Simulation summary

According to PBE0@PBE, the (010) surface of Zn4S3Se (space group Cm) (7.7 Å film) has an ionization potential of 7.24 eV. At the GGA-PBE level, the (11-20) facet of Al1 In1 O3 (space group No. 161) (film thickness 10.4 Å) shows a surface energy of 1.19 J m⁻². According to GGA-PBE, the (11-20) facet of Hg2 S2 Se1 Zn1 (space group No. 156) (film thickness 4.2 Å) has a calculated E<sub>gap</sub> of 1.59 eV. According to GGA-PBEsol, In1 Se1 (space group No. 58) has a mass density of 6.307 g/cm^3, an avg. NN distance r<sub>NN</sub> of 2.644 angstrom, a unit cell dimension a of 4.471 angstrom, a lattice parameter b of 11.05 angstrom, a cell parameter along the c axis of 4.130 angstrom and an average distance from Se to its 3 nearest neighbors of 2.690 angstrom. As measured, In1 Se1 (phase not stated) has a density of 5.55 g/cm³.